compound & symmetry & case & functional & remark & stored defect energy after relaxation [eV] \\
\hline
disilicon dinitride oxide & - & N recoil, sinoite phase, lattice parameters c < b < a, knock-on atom bound to 3 Si, supercell of 200 atoms at 0 K, launched with 20.6 eV in the [0.24 -0.08 -1] direction, 35° from head-on toward a bonded neighbour, Si atom 1.4 Å ahead and 1.0 Å off the launch line, single run & HSE06 on r²SCAN geometries & not checked against measurements & 2.34 \\
InGaAs2 & - & recoiling In atom, CuAu-ordered zinc blende structure, bonded to 4 As, 144-atom cell at 0 K, kicked about 3° off [001], 50° from pointing at a bonded neighbour, on a line that passes 2.0 Å from the As atom 1.7 Å ahead, one trajectory after a recoil of 18.8 eV & r2SCAN & not checked against measurements & 5.24 \\
magnesium monoxide & Fm$\bar{3}$m, no. 225 & O recoil, PKA bonded to 6 Mg, 184-atom supercell, T = 0 K, recoil about 3° off [211] and 33° from the direction to a bonded neighbor, impact parameter 1.1 Å with the Mg atom 1.8 Å ahead, single trajectory at a PKA energy of 42.8 eV & RPBE on r²SCAN geometries & not checked against measurements & 9.92 \\
MoS2 & - & recoiling Mo atom, 2H polytype, bonded to 6 S, 150-atom cell at 0 K, at r2SCAN+rVV10's lattice, kicked along [1 -0.71 -0.29 -0.73], 24° from pointing at a bonded neighbour, on a line that passes 1.0 Å from the S atom 2.2 Å ahead, one trajectory after a recoil of 20.6 eV & PBEsol on r²SCAN geometries & not checked against measurements; run without spin, though a magnetic state lies lower & 8.40 \\
silicon(IV) oxide & - & Si recoil, alpha-quartz phase, 4 bonds to oxygen, simulation cell of 180 atoms at 0 K, initial velocity roughly 3° from [10$\bar{1}$0] and 50° from head-on to a bonded neighbour, O atom 4.0 Å forward along that line and 1.0 Å off it, one run with recoil energy 35.7 eV & PBEsol on r²SCAN geometries & not checked against measurements & 6.19 \\
indium monophosphide & F$\bar{4}$3m, no. 216 & P recoil, PKA bonded to 4 In, 144-atom supercell, T = 0 K, recoil about 3° off [100] and 52° from the direction to a bonded neighbor, impact parameter 1.9 Å with the In atom 4.5 Å ahead, single trajectory at a PKA energy of 10.9 eV & HSE06 on r²SCAN geometries & not checked against measurements & 6.01 \\
Sb2Te3 & - & recoiling Te atom, tetradymite structure, bonded to 6 Sb, 140-atom cell at 0 K, at r2SCAN+rVV10's lattice, kicked about 3° off [0001], 48° from pointing at a bonded neighbour, on a line that passes 2.4 Å from the Sb atom 2.1 Å ahead, one trajectory after a recoil of 10.9 eV & RPBE on r²SCAN geometries & not checked against measurements & 3.55 \\